DFT results

| formula | symmetry | functional | remark | magnetization M [Bohr magnetons per atom] |
|---|---|---|---|---|
| Pt4ZnAl4Si3 | R3m | revTPSS | - | 0.00 |
| BaIr3O6 | No. 63 | r2SCAN | the magnetic order is undecided | 0.00 |
| ScCo7Ga16 | No. 1 | r2SCAN | the magnetic order is undecided | 0.01 |
| MnNi2Ga3 | No. 164 | r2SCAN | - | 0.00 |
| Hf2Hg2B3 | No. 164 | r2SCAN+rVV10 | - | 0.00 |
| kesterite Ag2ZnSnTe4 | - | HSE06+D3 | - | 0.00 |
| SrCaHf2O6 | P21/m | r2SCAN+rVV10 | - | 0.00 |
| AgCuAl2Te4 | No. 82 | r2SCAN | - | 0.00 |
| Mg5Ta4O15 | P3 | r2SCAN | - | 0.00 |
| Ta3NbC3P2 | No. 10 | r2SCAN | - | 0.00 |
| Ag4HgGe2S7 | No. 9 | r2SCAN+rVV10 | - | 0.00 |
| Li4CdGe2TeSe6 | No. 5 | r2SCAN | - | 0.00 |
| AlSeI | Pnma | r2SCAN+rVV10 | - | 0.00 |
| Co3Ge2 | Pnma | r2SCAN | - | 0.00 |
| W2AlB4 | No. 71 | r2SCAN | - | 0.00 |
| PbSn6GeTe8 | Fm-3m | r2SCAN+rVV10 | - | 0.00 |
| FeCoSi2 | No. 4 | revTPSS | - | 0.26 |
| Rb2AsP2 | No. 69 | r2SCAN+rVV10 | - | 0.00 |
| Zr6Al4N3 | No. 12 | r2SCAN | - | 0.00 |
| wurtzite LiF | P63mc | r2SCAN | - | 0.00 |
| λ-LaBO3 | - | r2SCAN | - | 0.00 |
| Sc4Ta2C5 | No. 1 | r2SCAN | the magnetic order is undecided | 0.05 |
| Tl2ThTe3 | No. 193 | r2SCAN+rVV10 | - | 0.00 |
| Na2ScInS4 | No. 166 | r2SCAN+rVV10 | - | 0.00 |
| Ni2Ir11HgSn12Bi2 | No. 166 | r2SCAN | - | 0.00 |
| Sc2O3 | No. 167 | r2SCAN | - | 0.00 |
| TaTe2 | No. 167 | optB86b-vdW | - | 0.00 |
| Sc2WC2Br | P-6m2 | r2SCAN | - | 0.00 |
| CuAlBr4 | Pna21 | r2SCAN+rVV10 | - | 0.00 |
| Mg6Sb2Te3 | No. 119 | r2SCAN+rVV10 | - | 0.00 |
| Zr3Ir | No. 223 | r2SCAN | - | 0.00 |
| La2ThSiTe3 | No. 19 | r2SCAN+rVV10 | - | 0.00 |